Formula  Space group  System  Functional  Remark  Result
monoclinic Ag2CdSiSe3S  Cm  Si vacancy  HSE06  -  charge-state transition level (+/2+) referenced to the VBM 0.54 eV; charge-state transition level (+/2+) under the CBM 0.98 eV; charge-state transition level (2-/-) referenced to the VBM 0.88 eV; charge-state transition level (2-/-) under the CBM 0.63 eV
monoclinic hafnium dioxide  P21/c  C-S pair (C_O–S_O)  HSE06  the host may rearrange around C_O–S_O(+8); C_O–S_O(+8) may not be converged; C_O–S_O(+6) may not be converged; a level of C_O–S_O may be missing  charge-state transition level (6+/8+) referenced to the VBM 0.66 eV; charge-state transition level (6+/8+) under the CBM 5.03 eV
monoclinic BiInTeS2  P21/m  Sn atom occupying an In lattice site  HSE06  further charges may be stable  charge-state transition level (-/+) referenced to the VBM 1.30 eV; charge-state transition level (-/+) under the CBM 0.31 eV
InTe  R-3m  Te vacancy  r²SCAN+rVV10 with HSE06 band edges  -  charge-state transition level (-/0) referenced to the VBM 0.49 eV; charge-state transition level (-/0) under the CBM 0.47 eV; charge-state transition level (2-/-) referenced to the VBM 0.62 eV; charge-state transition level (2-/-) under the CBM 0.33 eV
K2NiF4-type calcium orthogermanate  I4/mmm  Ge interstitial  DD-RSH-CAM  -  charge-state transition level (2+/4+) referenced to the VBM 3.68 eV; charge-state transition level (2+/4+) under the CBM 2.96 eV; charge-state transition level (0/2+) referenced to the VBM 4.22 eV; charge-state transition level (0/2+) under the CBM 2.43 eV; charge-state transition level (-/0) referenced to the VBM 4.63 eV; charge-state transition level (-/0) under the CBM 2.01 eV
orthorhombic LaInS3  Pnma  In vacancy  HSE06  further charges may be stable  charge-state transition level (-/+) referenced to the VBM 0.95 eV; charge-state transition level (-/+) under the CBM 0.84 eV; charge-state transition level (3-/-) referenced to the VBM 1.33 eV; charge-state transition level (3-/-) under the CBM 0.46 eV
orthorhombic Mg2OSe  Pmmn  Se vacancy  HSE06  further charges may be stable  charge-state transition level (+/2+) referenced to the VBM 1.72 eV; charge-state transition level (+/2+) under the CBM 1.85 eV; charge-state transition level (0/+) referenced to the VBM 2.24 eV; charge-state transition level (0/+) under the CBM 1.33 eV; charge-state transition level (2-/0) referenced to the VBM 3.46 eV; charge-state transition level (2-/0) under the CBM 0.11 eV
CdZnO2  Pna21  O vacancy, site 4a at 0.06 0.61 0.36  DD-RSH-CAM  further charges may be stable  charge-state transition level (0/2+) referenced to the VBM 1.99 eV; charge-state transition level (0/2+) under the CBM 0.47 eV